Simulation summary

With PBEsol, we obtain for a V_Te^{×} center in Zn3TeO6 [R3] (40 atoms per supercell) a net spin moment of the cell of 6 μB and a largest spin moment on one atom of 0.521 μB.

Calculations on a neutral Al vacancy in Sc2In2AlN5 [R3m] (40-atom cell) with PBEsol (remark: doubtful) yield a net spin moment of the cell of 0.002 μB and a largest spin moment on one atom of 0.001 μB.

With PBEsol, we obtain for a V_N^{×} center (next to 2 Ge and 1 Si) in ordered Ge1.5Si1.5N4 [R3] (28 atoms per supercell) (remark: doubtful: the moment doesn't fit the electron count, so bands are partly filled on this k-mesh) a net spin moment of the cell of 0.850 μB and a largest spin moment on one atom of 0.152 μB.

Calculations on N substituting for O (3-fold site) in ZrO2 [Pnma] (12.5% N) with PBE yield a net spin moment of the cell of 1 μB and a largest spin moment on one atom of 0.661 μB.

With BLYP+D3(BJ), we obtain for a V_I^{×} center (site 1 of 3) in NaAlI4 [Pnma] (24 atoms per supercell) a net spin moment of the cell of 1 μB and a largest spin moment on one atom of 0.656 μB.

Calculations on a V_Ga^{×} center (next to 3 As and 1 Sb) in Ga3PAsSb [P3m1] (24 atoms per supercell) with LDA (remark: doubtful) yield a net spin moment of the cell of 0.000 μB and a largest spin moment on one atom of 0.000 μB.

With PBE, we obtain for N substituting for O (site 3 of 4) in YLuSi2O7 [C2] (7.14% N) a net spin moment of the cell of 1 μB and a largest spin moment on one atom of 0.486 μB.

Calculations on a Sb_Se center in MnSe2O6 [P21/c] (doped with 25% antimony) with LAK yield a net spin moment of the cell of 5 μB and a largest spin moment on one atom of 2.865 μB.